Simulation summary

| formula | space group | system | theory | nearest-neighbor distance averaged over all atoms [Å] | z_max − z_min of the slab's atomic positions [Å] | shortest nearest-neighbor distance [Å] |
|---|---|---|---|---|---|---|
| Nb2CuSi2 | Immm | (100) surface, 5.5 Å film | r²SCAN | 2.439 | 3.876 | 2.298 |
| Al2CoFe (110) | Fm-3m | 6.0 Å thick film | PBEsol | 2.430 | 4.191 | 2.383 |